Calculations on RuRhP [F-43m] with PBEsol (remark: without LO-TO splitting) yield a top optical phonon of 351 cm-1.

Calculations on Mg2RuH6 [Fm-3m] with PBEsol yield a calculated band gap of 2.97 eV.